At the HSE06 level, the Zn_{Al}-C_{Al} associate in alpha-Al2O3 (charge -1, spin 1/2, about C1 symmetry, nucleus: O with 1 C at 1.39 Å and 3 Al at 1.95 to 2.22 Å, 1.39 Å from the atom with the most spin) shows a principal component of A(¹⁷O) with the smallest absolute value of 0.08 MHz, an intermediate-magnitude principal value of the ¹⁷O hyperfine tensor of -2.80 MHz, a largest-magnitude principal value of the ¹⁷O hyperfine tensor of -44.4 MHz and a core-polarization contribution to the ¹⁷O isotropic hyperfine coupling constant of 8.75 MHz. At the HSE06 level, a Co_{Y} center in cubic Y2O3 [Ia-3, no. 206] (charge -2, spin 1, on the Y site with 6 O at a mean 2.28 Å, about C1 symmetry, nucleus: O with 1 Co at 2.09 Å and 3 Y at 2.22 to 2.29 Å, 2.09 Å from the atom with the most spin) shows a principal component of A(¹⁷O) with the smallest absolute value of -4.71 MHz, an intermediate-magnitude principal value of the ¹⁷O hyperfine tensor of -6.59 MHz, a largest-magnitude principal value of the ¹⁷O hyperfine tensor of -10.4 MHz and a core-polarization contribution to the ¹⁷O isotropic hyperfine coupling constant of 1.10 MHz. At the HSE06 level, the La_{Hf}-F_{O} associate in ordered Hf0.5Zr0.5O2 [Pc, no. 7] (polar orthorhombic phase, Hf and Zr in alternate (001) planes, charge +1, spin 1/2, on the O site with 1 Hf and 2 Zr at a mean 2.11 Å, about C1 symmetry, nucleus: O with 2 Hf at 2.03 to 2.15 Å and 1 Zr at 2.16 Å, 4.55 Å from the atom with the most spin) (remark: a lower, rearranged state exists) shows a principal component of A(¹⁷O) with the smallest absolute value of 0.32 MHz, an intermediate-magnitude principal value of the ¹⁷O hyperfine tensor of 0.41 MHz, a largest-magnitude principal value of the ¹⁷O hyperfine tensor of -10.6 MHz and a core-polarization contribution to the ¹⁷O isotropic hyperfine coupling constant of 3.00 MHz. According to HSE06, Nb on Sn's site next to Zn on Sn's site in rutile SnO2 [P42/mnm] (charge +1, spin 1, about C1 symmetry, nucleus: O with 2 Sn at 2.20 to 2.21 Å and 1 Zn at 2.22 Å, 2.88 Å from the atom with the most spin) has a principal component of A(¹⁷O) with the smallest absolute value of 40.5 MHz, an intermediate-magnitude principal value of the ¹⁷O hyperfine tensor of 42.3 MHz, a largest-magnitude principal value of the ¹⁷O hyperfine tensor of -159 MHz and a core-polarization contribution to the ¹⁷O isotropic hyperfine coupling constant of 58.4 MHz. According to HSE06, a Tc_{In} center in bixbyite In2O3 (charge +1, spin 3/2, on the In site with 6 O at a mean 2.18 Å, about S6 symmetry, nucleus: O with 4 In at 2.15 to 2.20 Å, 4.51 Å from the atom with the most spin, mean of 6 alike) has a principal component of A(¹⁷O) with the smallest absolute value of -0.07 MHz, an intermediate-magnitude principal value of the ¹⁷O hyperfine tensor of -0.28 MHz, a largest-magnitude principal value of the ¹⁷O hyperfine tensor of -0.57 MHz and a core-polarization contribution to the ¹⁷O isotropic hyperfine coupling constant of 0.06 MHz. According to HSE06, a Re_{Si} center in α-quartz SiO2 (charge 0, spin 1/2, about C2 symmetry, nucleus: O with 2 Si at 1.61 Å, 4.25 Å from the atom with the most spin, mean of 2 alike) has a principal component of A(¹⁷O) with the smallest absolute value of -0.38 MHz, an intermediate-magnitude principal value of the ¹⁷O hyperfine tensor of -0.38 MHz, a largest-magnitude principal value of the ¹⁷O hyperfine tensor of -1.05 MHz and a core-polarization contribution to the ¹⁷O isotropic hyperfine coupling constant of 0.06 MHz. According to HSE06, a Bi_{Ti} center in anatase TiO2 [I41/amd, no. 141] (charge 0, spin 1/2, about D2d symmetry, nucleus: O with 2 Ti at 1.97 to 1.99 Å and 1 Bi at 2.18 Å, 2.18 Å from the atom with the most spin, mean of 2 alike) (remark: this charge is never the stable one) has a principal component of A(¹⁷O) with the smallest absolute value of -6.37 MHz, an intermediate-magnitude principal value of the ¹⁷O hyperfine tensor of -6.48 MHz, a largest-magnitude principal value of the ¹⁷O hyperfine tensor of -63.0 MHz and a core-polarization contribution to the ¹⁷O isotropic hyperfine coupling constant of 15.9 MHz. At the HSE06 level, Be on Ga's site next to a vacancy of Ga in beta-Ga2O3 [C2/m] (charge -1, spin 1/2, on the Ga site with 4 O at a mean 1.84 Å and the Ga site with 6 O at a mean 2.00 Å, about C1 symmetry, nucleus: O with 1 O at 1.30 Å and 1 Ga at 2.20 Å, with the most spin) (remark: this charge is never the stable one; the ground state is unsure) shows a principal component of A(¹⁷O) with the smallest absolute value of 41.4 MHz, an intermediate-magnitude principal value of the ¹⁷O hyperfine tensor of 45.6 MHz, a largest-magnitude principal value of the ¹⁷O hyperfine tensor of -226 MHz and a core-polarization contribution to the ¹⁷O isotropic hyperfine coupling constant of 74.3 MHz. According to HSE06, Nb on Zr's site next to Sc on Zr's site in monoclinic ZrO2 [P21/c] (charge -1, spin 1/2, about C1 symmetry, nucleus: O with 1 Nb at 2.13 Å and 3 Zr at 2.16 to 2.28 Å, 2.13 Å from the atom with the most spin) has a principal component of A(¹⁷O) with the smallest absolute value of 3.44 MHz, an intermediate-magnitude principal value of the ¹⁷O hyperfine tensor of -3.46 MHz, a largest-magnitude principal value of the ¹⁷O hyperfine tensor of 4.86 MHz and a core-polarization contribution to the ¹⁷O isotropic hyperfine coupling constant of 0.40 MHz. According to HSE06, the F_{O}-F_{O} associate in rock-salt MgO (charge +1, spin 1/2, about D2h symmetry, nucleus: O with 6 Mg at 2.10 Å, 4.77 Å from the atom with the most spin, mean of 2 alike) (remark: this charge is never the stable one) has a principal component of A(¹⁷O) with the smallest absolute value of -13.4 MHz, an intermediate-magnitude principal value of the ¹⁷O hyperfine tensor of -13.4 MHz, a largest-magnitude principal value of the ¹⁷O hyperfine tensor of -14.2 MHz and a core-polarization contribution to the ¹⁷O isotropic hyperfine coupling constant of -0.15 MHz. According to HSE06, the Si_{La}-Ge_{La} associate in A-type La2O3 (charge +1, spin 1/2, about C1 symmetry, nucleus: O with 1 Ge at 1.87 Å and 5 La at 2.76 to 3.01 Å, 1.87 Å from the atom with the most spin) (remark: this charge is never the stable one) has a principal component of A(¹⁷O) with the smallest absolute value of -24.9 MHz, an intermediate-magnitude principal value of the ¹⁷O hyperfine tensor of -24.9 MHz, a largest-magnitude principal value of the ¹⁷O hyperfine tensor of -91.6 MHz and a core-polarization contribution to the ¹⁷O isotropic hyperfine coupling constant of 18.3 MHz. According to HSE06, a Ba_{Hf} center in monoclinic HfO2 [P21/c, no. 14] (charge -1, spin 1/2, about C1 symmetry, nucleus: O with 2 Hf at 2.00 to 2.06 Å, 1 O at 2.04 Å and 1 Ba at 2.45 Å, 2.04 Å from the atom with the most spin) (remark: this charge is never the stable one) has a principal component of A(¹⁷O) with the smallest absolute value of 6.74 MHz, an intermediate-magnitude principal value of the ¹⁷O hyperfine tensor of 8.45 MHz, a largest-magnitude principal value of the ¹⁷O hyperfine tensor of -212 MHz and a core-polarization contribution to the ¹⁷O isotropic hyperfine coupling constant of 62.8 MHz. According to HSE06, Tc on Zn's site in wurtzite ZnO [P63mc] (charge +2, spin 1/2, about Cs symmetry, nucleus: O with 1 Tc at 1.90 Å and 3 Zn at 2.05 to 2.10 Å, 1.9 Å from the atom with the most spin, mean of 2 alike) (remark: the ground state is unsure) has a principal component of A(¹⁷O) with the smallest absolute value of 3.53 MHz, an intermediate-magnitude principal value of the ¹⁷O hyperfine tensor of 6.51 MHz, a largest-magnitude principal value of the ¹⁷O hyperfine tensor of -8.13 MHz and a core-polarization contribution to the ¹⁷O isotropic hyperfine coupling constant of 0.09 MHz. At the HSE06 level, As on Ge's site next to F on O's site in rutile GeO2 [P42/mnm] (charge +1, spin 1/2, about Cs symmetry, nucleus: O with 2 Ge at 1.86 to 1.94 Å and 1 As at 1.94 Å, 1.94 Å from the atom with the most spin) (remark: this charge is never the stable one) shows a principal component of A(¹⁷O) with the smallest absolute value of -94.8 MHz, an intermediate-magnitude principal value of the ¹⁷O hyperfine tensor of -95.5 MHz, a largest-magnitude principal value of the ¹⁷O hyperfine tensor of -159 MHz and a core-polarization contribution to the ¹⁷O isotropic hyperfine coupling constant of 15.9 MHz. According to HSE06, a Cr_{Ti} center in antiferrodistortive TiSrO3 (charge -1, spin 3/2, about C1 symmetry, nucleus: O with 2 Ti at 1.89 to 2.03 Å and 3 Sr at 2.71 to 2.78 Å, 4.31 Å from the atom with the most spin, mean of 2 alike) (remark: some of the distortion may be the host's own; its structure isn't quite that of the measured centre) has a principal component of A(¹⁷O) with the smallest absolute value of 0.15 MHz, an intermediate-magnitude principal value of the ¹⁷O hyperfine tensor of 0.15 MHz, a largest-magnitude principal value of the ¹⁷O hyperfine tensor of -0.54 MHz and a core-polarization contribution to the ¹⁷O isotropic hyperfine coupling constant of 0.07 MHz.